Relaxed structures from a DFT study of the reaction SiCl3* → SiCl2* + Cl* (further dissociation; following Si2Cl6 → SiCl3* + SiCl3*; the grafted Si is bonded to one Ge of the surface; SiCl3 = trichlorosilyl) on bare Ge(100), with buckled dimers (p(2×2))

They can include metastable forms and reference structures, such as a clean host or a free molecule. Learned potentials proposed many of the starting structures, and made any amorphous part.

A slab (Cl6Ge56H16Si2), relaxed in r2SCAN+rVV10 with the first 32 atoms held:
80
Lattice="11.3135 0 0 0 11.3135 0 0 0 25" pbc="T T F"
H 3.683 0.842 6.007
H 9.322 0.855 6
H 4.815 1.974 6.007
H 10.459 1.992 6
H 0.855 3.665 6
H 6.498 3.683 6.007
H 1.992 4.802 6
H 7.63 4.815 6.007
H 3.665 6.511 6
H 9.34 6.498 6.007
H 4.802 7.649 6
H 10.472 7.63 6.007
H 0.842 9.34 6.007
H 6.511 9.322 6
H 1.974 10.472 6.007
H 7.649 10.459 6
Ge 2.828 0 6.938
Ge 8.485 0 6.938
Ge 0 2.828 6.938
Ge 5.657 2.828 6.938
Ge 2.828 5.657 6.938
Ge 8.485 5.657 6.938
Ge 0 8.485 6.938
Ge 5.657 8.485 6.938
Ge 1.414 1.414 8.352
Ge 7.071 1.414 8.352
Ge 4.243 4.243 8.352
Ge 9.899 4.243 8.352
Ge 1.414 7.071 8.352
Ge 7.071 7.071 8.352
Ge 4.243 9.899 8.352
Ge 9.899 9.899 8.352
Ge 11.311 0.003 9.766
Ge 8.518 2.794 9.757
Ge 2.789 2.867 9.76
Ge 0.02 5.642 9.752
Ge 5.64 5.674 9.76
Ge 2.875 8.44 9.764
Ge 8.445 8.525 9.759
Ge 5.662 11.303 9.76
Ge 4.218 1.428 11.087
Ge 7.078 4.227 11.079
Ge 9.89 7.081 11.062
Ge 1.445 9.871 11.096
Ge 9.913 1.401 11.247
Ge 1.411 4.272 11.26
Ge 4.263 7.055 11.28
Ge 7.038 9.909 11.259
Ge 8.468 5.687 12.428
Ge 2.83 0.002 12.493
Ge 5.61 2.862 12.453
Ge 11.304 8.473 12.461
Ge 0.017 2.821 12.692
Ge 2.836 5.653 12.749
Ge 5.665 8.481 12.749
Ge 8.489 11.304 12.691
Ge 7 1.492 13.979
Ge 9.828 4.306 13.974
Ge 7.251 7.066 14.035
Ge 9.864 9.744 14.029
Ge 1.561 1.461 14.07
Ge 4.242 4.09 14.079
Ge 1.446 7.233 14.073
Ge 4.076 9.85 14.097
Ge 0.671 10.639 14.82
Ge 4.879 0.694 14.89
Ge 10.611 6.431 14.881
Ge 7.913 3.407 15.227
Ge 6.152 5.192 15.209
Ge 3.233 2.429 15.7
Ge 8.885 8.092 15.672
Ge 2.34 8.95 15.694
Cl 9.456 0.627 16.896
Si 8.693 2.508 17.276
Cl 5.318 7.972 17.323
Si 5.807 5.977 17.424
Cl 10.225 3.587 18.099
Cl 4.304 5.018 18.422
Cl 7.515 5.868 18.55
Cl 7.189 2.247 18.632

A slab (Cl6Ge56H16Si2), relaxed in r2SCAN+rVV10 with the first 32 atoms held:
80
Lattice="11.3135 0 0 0 11.3135 0 0 0 25" pbc="T T F"
H 3.683 0.842 6.007
H 9.322 0.855 6
H 4.815 1.974 6.007
H 10.459 1.992 6
H 0.855 3.665 6
H 6.498 3.683 6.007
H 1.992 4.802 6
H 7.63 4.815 6.007
H 3.665 6.511 6
H 9.34 6.498 6.007
H 4.802 7.649 6
H 10.472 7.63 6.007
H 0.842 9.34 6.007
H 6.511 9.322 6
H 1.974 10.472 6.007
H 7.649 10.459 6
Ge 2.828 0 6.938
Ge 8.485 0 6.938
Ge 0 2.828 6.938
Ge 5.657 2.828 6.938
Ge 2.828 5.657 6.938
Ge 8.485 5.657 6.938
Ge 0 8.485 6.938
Ge 5.657 8.485 6.938
Ge 1.414 1.414 8.352
Ge 7.071 1.414 8.352
Ge 4.243 4.243 8.352
Ge 9.899 4.243 8.352
Ge 1.414 7.071 8.352
Ge 7.071 7.071 8.352
Ge 4.243 9.899 8.352
Ge 9.899 9.899 8.352
Ge 0.004 0.01 9.761
Ge 8.527 2.788 9.759
Ge 2.778 2.876 9.752
Ge 0.002 5.647 9.766
Ge 5.641 5.676 9.755
Ge 2.872 8.446 9.767
Ge 8.447 8.511 9.757
Ge 5.669 11.302 9.758
Ge 4.207 1.431 11.064
Ge 7.097 4.247 11.067
Ge 9.878 7.091 11.105
Ge 1.438 9.882 11.097
Ge 7.054 9.9 11.245
Ge 9.926 1.395 11.251
Ge 1.396 4.266 11.26
Ge 4.26 7.046 11.27
Ge 5.648 2.847 12.406
Ge 2.847 0.006 12.492
Ge 8.498 5.615 12.497
Ge 0.019 8.477 12.472
Ge 0.022 2.808 12.715
Ge 2.806 5.674 12.73
Ge 5.677 8.467 12.724
Ge 8.536 11.252 12.678
Ge 7.026 1.446 13.894
Ge 4.179 4.063 14.022
Ge 9.902 4.324 14.044
Ge 1.384 7.218 14.042
Ge 1.571 1.448 14.075
Ge 7.29 7.137 14.081
Ge 9.887 9.711 14.077
Ge 4.095 9.819 14.074
Ge 6.222 5.092 14.829
Ge 0.709 10.613 14.814
Ge 4.932 0.65 14.861
Ge 7.961 3.312 15.184
Ge 10.796 6.256 15.278
Ge 2.361 8.905 15.645
Ge 3.271 2.387 15.686
Ge 8.969 8.041 15.758
Si 0.485 5.384 17.254
Cl 2.528 5.665 17.298
Cl 9.259 0.748 17.373
Si 7.977 2.351 17.356
Cl 0.229 3.34 17.355
Cl 6.111 1.551 17.759
Cl 8.372 3.616 18.9
Cl 11.057 6.204 18.977

A slab (Cl6Ge56H16Si2), relaxed in r2SCAN+rVV10 with the first 32 atoms held:
80
Lattice="11.3135 0 0 0 11.3135 0 0 0 25" pbc="T T F"
H 3.683 0.842 6.007
H 9.322 0.855 6
H 4.815 1.974 6.007
H 10.459 1.992 6
H 0.855 3.665 6
H 6.498 3.683 6.007
H 1.992 4.802 6
H 7.63 4.815 6.007
H 3.665 6.511 6
H 9.34 6.498 6.007
H 4.802 7.648 6
H 10.472 7.63 6.007
H 0.842 9.34 6.007
H 6.511 9.322 6
H 1.974 10.472 6.007
H 7.648 10.459 6
Ge 2.828 0 6.938
Ge 8.485 0 6.938
Ge 0 2.828 6.938
Ge 5.657 2.828 6.938
Ge 2.828 5.657 6.938
Ge 8.485 5.657 6.938
Ge 0 8.485 6.938
Ge 5.657 8.485 6.938
Ge 1.414 1.414 8.352
Ge 7.071 1.414 8.352
Ge 4.243 4.243 8.352
Ge 9.899 4.243 8.352
Ge 1.414 7.071 8.352
Ge 7.071 7.071 8.352
Ge 4.243 9.899 8.352
Ge 9.899 9.899 8.352
Ge 11.311 0.002 9.765
Ge 8.518 2.795 9.757
Ge 2.787 2.869 9.758
Ge 0.019 5.644 9.751
Ge 5.64 5.674 9.761
Ge 2.874 8.44 9.764
Ge 8.442 8.527 9.758
Ge 5.662 11.304 9.759
Ge 4.216 1.43 11.083
Ge 7.077 4.227 11.08
Ge 9.888 7.083 11.06
Ge 1.444 9.871 11.097
Ge 9.912 1.401 11.246
Ge 1.41 4.275 11.26
Ge 4.262 7.056 11.279
Ge 7.035 9.91 11.259
Ge 8.465 5.692 12.428
Ge 2.828 0.006 12.491
Ge 5.606 2.864 12.452
Ge 11.298 8.476 12.462
Ge 0.015 2.823 12.69
Ge 2.835 5.655 12.749
Ge 5.661 8.483 12.75
Ge 8.485 11.307 12.691
Ge 6.995 1.496 13.978
Ge 9.826 4.31 13.972
Ge 7.246 7.069 14.036
Ge 9.857 9.748 14.031
Ge 1.559 1.466 14.068
Ge 4.241 4.094 14.08
Ge 1.447 7.239 14.071
Ge 4.074 9.856 14.095
Ge 0.665 10.645 14.816
Ge 4.878 0.699 14.894
Ge 10.61 6.435 14.877
Ge 7.912 3.41 15.223
Ge 6.15 5.193 15.208
Ge 3.229 2.434 15.703
Ge 8.88 8.096 15.676
Ge 2.334 8.959 15.688
Cl 9.424 0.618 16.907
Si 8.662 2.501 17.278
Cl 5.304 7.976 17.309
Si 5.794 5.98 17.421
Cl 10.179 3.571 18.136
Cl 4.274 5.028 18.401
Cl 7.126 2.244 18.599
Cl 7.484 5.872 18.57

A slab (Cl6Ge56H16Si2), relaxed in r2SCAN+rVV10 with the first 32 atoms held:
80
Lattice="11.3135 0 0 0 11.3135 0 0 0 25" pbc="T T F"
H 3.683 0.842 6.007
H 9.322 0.855 6
H 4.815 1.974 6.007
H 10.459 1.992 6
H 0.855 3.665 6
H 6.498 3.683 6.007
H 1.992 4.802 6
H 7.63 4.815 6.007
H 3.665 6.511 6
H 9.34 6.498 6.007
H 4.802 7.648 6
H 10.472 7.63 6.007
H 0.842 9.34 6.007
H 6.511 9.322 6
H 1.974 10.472 6.007
H 7.648 10.459 6
Ge 2.828 0 6.938
Ge 8.485 0 6.938
Ge 0 2.828 6.938
Ge 5.657 2.828 6.938
Ge 2.828 5.657 6.938
Ge 8.485 5.657 6.938
Ge 0 8.485 6.938
Ge 5.657 8.485 6.938
Ge 1.414 1.414 8.352
Ge 7.071 1.414 8.352
Ge 4.243 4.243 8.352
Ge 9.899 4.243 8.352
Ge 1.414 7.071 8.352
Ge 7.071 7.071 8.352
Ge 4.243 9.899 8.352
Ge 9.899 9.899 8.352
Ge 5.691 11.254 9.748
Ge 11.305 0.027 9.776
Ge 8.537 2.797 9.75
Ge 2.788 2.86 9.75
Ge 11.312 5.636 9.77
Ge 5.633 5.678 9.756
Ge 2.842 8.494 9.766
Ge 8.475 8.494 9.76
Ge 4.233 1.381 11.022
Ge 7.134 4.272 11.052
Ge 9.888 7.076 11.131
Ge 4.222 7.086 11.226
Ge 1.419 9.918 11.153
Ge 9.925 1.426 11.276
Ge 1.374 4.226 11.254
Ge 7.085 9.87 11.26
Ge 5.71 2.775 12.29
Ge 2.796 0.136 12.537
Ge 8.439 5.688 12.521
Ge 11.299 8.502 12.525
Ge 2.774 5.697 12.642
Ge 5.667 8.437 12.714
Ge 8.547 11.249 12.693
Ge 11.276 2.866 12.793
Ge 4.329 4.143 13.695
Ge 7.075 1.469 13.916
Ge 4.148 9.891 14.031
Ge 9.849 4.454 14.068
Ge 1.193 6.956 14.102
Ge 10.017 9.855 14.109
Ge 1.361 1.327 14.194
Ge 7.087 6.986 14.154
Ge 1.955 9.149 14.838
Ge 4.992 0.683 14.865
Ge 7.933 3.365 15.179
Ge 3.341 2.524 15.26
Ge 6.018 4.972 15.268
Ge 9.081 7.889 15.306
Ge 0.377 10.876 15.715
Ge 10.832 6.044 15.772
Si 4.328 4.14 16.852
Cl 2.906 5.627 17.064
Cl 8.39 8.618 17.268
Cl 10.645 2.465 17.387
Si 8.619 2.815 17.377
Cl 7.699 1.141 18.104
Cl 8.3 4.408 18.614
Cl 4.792 3.471 18.733

A slab (Cl6Ge56H16Si2), relaxed in r2SCAN+rVV10 with the first 32 atoms held:
80
Lattice="11.3135 0 0 0 11.3135 0 0 0 25" pbc="T T F"
H 3.683 0.842 6.007
H 9.322 0.855 6
H 4.815 1.974 6.007
H 10.459 1.992 6
H 0.855 3.665 6
H 6.498 3.683 6.007
H 1.992 4.802 6
H 7.63 4.815 6.007
H 3.665 6.511 6
H 9.34 6.498 6.007
H 4.802 7.648 6
H 10.472 7.63 6.007
H 0.842 9.34 6.007
H 6.511 9.322 6
H 1.974 10.472 6.007
H 7.648 10.459 6
Ge 2.828 0 6.938
Ge 8.485 0 6.938
Ge 0 2.828 6.938
Ge 5.657 2.828 6.938
Ge 2.828 5.657 6.938
Ge 8.485 5.657 6.938
Ge 0 8.485 6.938
Ge 5.657 8.485 6.938
Ge 1.414 1.414 8.352
Ge 7.071 1.414 8.352
Ge 4.243 4.243 8.352
Ge 9.899 4.243 8.352
Ge 1.414 7.071 8.352
Ge 7.071 7.071 8.352
Ge 4.243 9.899 8.352
Ge 9.899 9.899 8.352
Ge 8.523 2.768 9.747
Ge 5.661 0.013 9.767
Ge 11.309 0 9.761
Ge 2.795 2.869 9.764
Ge 0.046 5.64 9.758
Ge 5.629 5.681 9.751
Ge 2.838 8.453 9.77
Ge 8.453 8.518 9.756
Ge 7.068 4.207 11.025
Ge 4.23 1.463 11.117
Ge 9.928 7.097 11.055
Ge 1.408 9.885 11.13
Ge 7.044 9.915 11.239
Ge 9.924 1.381 11.255
Ge 1.437 4.266 11.289
Ge 4.22 7.051 11.258
Ge 8.559 5.572 12.308
Ge 5.611 2.938 12.491
Ge 11.275 8.493 12.535
Ge 2.854 11.309 12.487
Ge 0.042 2.785 12.697
Ge 5.628 8.493 12.668
Ge 8.465 11.308 12.711
Ge 2.841 5.676 12.809
Ge 7.177 6.918 13.721
Ge 9.844 4.266 13.934
Ge 6.992 1.537 13.956
Ge 1.597 1.431 14.065
Ge 1.394 7.251 14.089
Ge 4.085 9.845 14.095
Ge 4.277 4.152 14.207
Ge 9.851 9.816 14.155
Ge 4.902 0.697 14.891
Ge 0.727 10.619 14.918
Ge 7.979 3.383 15.249
Ge 10.778 6.159 15.164
Ge 6.304 5.271 15.335
Ge 8.869 7.782 15.264
Ge 3.246 2.407 15.741
Ge 2.387 8.901 15.724
Si 7.182 7.025 16.873
Cl 5.731 8.508 16.933
Cl 10.699 1.764 17.036
Si 8.703 2.241 17.219
Cl 11.183 5.528 17.225
Cl 7.705 0.439 17.364
Cl 7.69 6.655 18.821
Cl 8.443 3.211 18.983

A slab (Cl6Ge56H16Si2), relaxed in r2SCAN+rVV10 with the first 32 atoms held:
80
Lattice="11.3135 0 0 0 11.3135 0 0 0 25" pbc="T T F"
H 3.683 0.842 6.007
H 9.322 0.855 6
H 4.815 1.974 6.007
H 10.459 1.992 6
H 0.855 3.665 6
H 6.498 3.683 6.007
H 1.992 4.802 6
H 7.63 4.815 6.007
H 3.665 6.511 6
H 9.34 6.498 6.007
H 4.802 7.648 6
H 10.472 7.63 6.007
H 0.842 9.34 6.007
H 6.511 9.322 6
H 1.974 10.472 6.007
H 7.648 10.459 6
Ge 2.828 0 6.938
Ge 8.485 0 6.938
Ge 0 2.828 6.938
Ge 5.657 2.828 6.938
Ge 2.828 5.657 6.938
Ge 8.485 5.657 6.938
Ge 0 8.485 6.938
Ge 5.657 8.485 6.938
Ge 1.414 1.414 8.352
Ge 7.071 1.414 8.352
Ge 4.243 4.243 8.352
Ge 9.899 4.243 8.352
Ge 1.414 7.071 8.352
Ge 7.071 7.071 8.352
Ge 4.243 9.899 8.352
Ge 9.899 9.899 8.352
Ge 8.516 2.773 9.747
Ge 0.053 5.635 9.746
Ge 5.661 0.011 9.774
Ge 2.813 2.858 9.757
Ge 5.629 5.681 9.753
Ge 2.835 8.457 9.772
Ge 8.439 8.539 9.751
Ge 11.303 11.301 9.777
Ge 7.03 4.174 11.037
Ge 9.914 7.09 11.012
Ge 4.215 1.442 11.131
Ge 1.417 9.875 11.164
Ge 9.901 1.372 11.254
Ge 1.457 4.264 11.261
Ge 4.247 7.087 11.252
Ge 7.05 9.929 11.261
Ge 8.518 5.603 12.255
Ge 5.636 2.865 12.526
Ge 11.214 8.459 12.548
Ge 2.873 11.275 12.528
Ge 0.053 2.787 12.642
Ge 5.595 8.556 12.704
Ge 8.429 0.047 12.755
Ge 2.871 5.677 12.761
Ge 7.17 6.966 13.691
Ge 9.841 4.265 13.846
Ge 1.543 1.414 14.056
Ge 6.872 1.447 14.081
Ge 1.509 7.275 14.105
Ge 9.857 9.849 14.144
Ge 4.351 4.228 14.159
Ge 4.225 10.054 14.166
Ge 10.75 6.265 14.866
Ge 0.755 10.597 14.918
Ge 7.993 3.373 15.157
Ge 3.523 2.211 15.346
Ge 6.37 5.276 15.279
Ge 8.848 7.835 15.258
Ge 2.489 8.966 15.669
Ge 5.304 0.4 15.758
Si 7.216 6.94 16.879
Cl 9.676 0.848 17.092
Cl 5.788 8.406 17.123
Si 8.902 2.757 17.251
Cl 2.729 2.891 17.281
Cl 10.459 3.977 17.795
Cl 7.509 2.712 18.737
Cl 7.858 6.409 18.751

A slab (Cl6Ge56H16Si2), relaxed in r2SCAN+rVV10 with the first 32 atoms held:
80
Lattice="11.3135 0 0 0 11.3135 0 0 0 25" pbc="T T F"
H 3.683 0.842 6.007
H 9.322 0.855 6
H 4.815 1.974 6.007
H 10.459 1.992 6
H 0.855 3.665 6
H 6.498 3.683 6.007
H 1.992 4.802 6
H 7.63 4.815 6.007
H 3.665 6.511 6
H 9.34 6.498 6.007
H 4.802 7.648 6
H 10.472 7.63 6.007
H 0.842 9.34 6.007
H 6.511 9.322 6
H 1.974 10.472 6.007
H 7.648 10.459 6
Ge 2.828 0 6.938
Ge 8.485 0 6.938
Ge 0 2.828 6.938
Ge 5.657 2.828 6.938
Ge 2.828 5.657 6.938
Ge 8.485 5.657 6.938
Ge 0 8.485 6.938
Ge 5.657 8.485 6.938
Ge 1.414 1.414 8.352
Ge 7.071 1.414 8.352
Ge 4.243 4.243 8.352
Ge 9.899 4.243 8.352
Ge 1.414 7.071 8.352
Ge 7.071 7.071 8.352
Ge 4.243 9.899 8.352
Ge 9.899 9.899 8.352
Ge 8.523 2.768 9.747
Ge 5.661 0.013 9.767
Ge 11.309 0.001 9.761
Ge 2.794 2.87 9.763
Ge 0.046 5.641 9.758
Ge 5.629 5.68 9.751
Ge 2.838 8.453 9.77
Ge 8.452 8.519 9.756
Ge 7.069 4.207 11.026
Ge 4.229 1.463 11.116
Ge 9.927 7.098 11.055
Ge 1.407 9.884 11.129
Ge 7.044 9.915 11.239
Ge 9.924 1.381 11.256
Ge 1.436 4.267 11.289
Ge 4.22 7.051 11.258
Ge 8.559 5.573 12.309
Ge 5.609 2.939 12.491
Ge 11.274 8.492 12.534
Ge 2.851 11.309 12.486
Ge 0.042 2.786 12.698
Ge 5.628 8.493 12.668
Ge 8.465 11.307 12.712
Ge 2.84 5.677 12.81
Ge 7.177 6.918 13.721
Ge 9.845 4.268 13.935
Ge 6.992 1.537 13.956
Ge 1.598 1.433 14.066
Ge 1.394 7.253 14.089
Ge 4.084 9.845 14.094
Ge 4.276 4.153 14.207
Ge 9.851 9.816 14.156
Ge 4.903 0.698 14.888
Ge 0.73 10.619 14.917
Ge 7.978 3.385 15.248
Ge 10.78 6.16 15.166
Ge 6.303 5.272 15.336
Ge 8.869 7.782 15.265
Ge 3.247 2.406 15.742
Ge 2.387 8.901 15.723
Si 7.181 7.026 16.874
Cl 5.731 8.51 16.933
Cl 10.706 1.776 17.033
Si 8.706 2.242 17.216
Cl 11.187 5.533 17.227
Cl 7.718 0.433 17.355
Cl 7.687 6.655 18.823
Cl 8.437 3.208 18.98
